Calculated properties

diamond cubic Si [Fd-3m], Zn on Si's site next to interstitial Na, charge 0, spin 1/2, about Cs symmetry, nucleus: Si with 3 Si at 2.33 to 2.41 Å, 1 Zn at 2.71 Å and 1 Na at 2.77 Å, with the most spin by HSE06 hybrid DFT (remark: probably depends on the cell's size; the isotropic part lacks core polarization) -> ²⁹Si principal hyperfine coupling constant (smallest in magnitude) -66.2 MHz, median-magnitude eigenvalue of A(²⁹Si) -66.3 MHz, largest-magnitude principal value of the ²⁹Si hyperfine tensor -186 MHz
HfSiO4 [I41/amd], copper at the hafnium position (CuHf), charge 0, spin 3/2, about Cs symmetry, nucleus: Si with 4 O at 1.57 to 1.67 Å, 3.49 Å from the atom with the most spin by HSE06 hybrid DFT (remark: a lower, rearranged state exists; the ground state is unsure; the isotropic part lacks core polarization) -> ²⁹Si principal hyperfine coupling constant (smallest in magnitude) 8.99 MHz, median-magnitude eigenvalue of A(²⁹Si) 9.61 MHz, largest-magnitude principal value of the ²⁹Si hyperfine tensor 9.83 MHz
4H-SiC [P63mc], Pt on Si's site, 4H polytype, charge -2, spin 1, on the hexagonal site of Si, about C3v symmetry, nucleus: Si with 4 C at 1.82 to 1.91 Å, 3.1 Å from the atom with the most spin, mean of 3 alike by HSE06 hybrid DFT (remark: the ground state is unsure; the isotropic part lacks core polarization) -> ²⁹Si principal hyperfine coupling constant (smallest in magnitude) 3.79 MHz, median-magnitude eigenvalue of A(²⁹Si) 4.70 MHz, largest-magnitude principal value of the ²⁹Si hyperfine tensor 5.23 MHz
Si2N2O [Cmc21], oxygen–nitrogen defect pair (ON–NO), charge +1, spin 1/2, about C1 symmetry, nucleus: Si with 3 N at 1.66 to 1.70 Å and 1 O at 1.78 Å, 1.66 Å from the atom with the most spin by HSE06 hybrid DFT (remark: the isotropic part lacks core polarization) -> ²⁹Si principal hyperfine coupling constant (smallest in magnitude) 35.6 MHz, median-magnitude eigenvalue of A(²⁹Si) 40.3 MHz, largest-magnitude principal value of the ²⁹Si hyperfine tensor 40.4 MHz
α-quartz SiO2 [P3221], C on O's site next to interstitial K, charge +1, spin 1, about C1 symmetry, nucleus: Si with 3 O at 1.59 to 1.63 Å and 1 C at 1.82 Å, 1.82 Å from the atom with the most spin by HSE06 hybrid DFT (remark: the isotropic part lacks core polarization) -> ²⁹Si principal hyperfine coupling constant (smallest in magnitude) 28.4 MHz, median-magnitude eigenvalue of A(²⁹Si) 30.0 MHz, largest-magnitude principal value of the ²⁹Si hyperfine tensor 33.9 MHz
HfO2 [Pca21], silicon–magnesium defect pair (SiHf–MgHf), charge -1, spin 1/2, about C1 symmetry, nucleus: Si with 6 O at 1.75 to 1.89 Å, part of the defect, 1.75 Å from the atom with the most spin by HSE06 hybrid DFT (remark: this charge is never the stable one; the electron may be partly the host's own; the isotropic part lacks core polarization) -> ²⁹Si principal hyperfine coupling constant (smallest in magnitude) 32.8 MHz, median-magnitude eigenvalue of A(²⁹Si) 34.8 MHz, largest-magnitude principal value of the ²⁹Si hyperfine tensor 35.8 MHz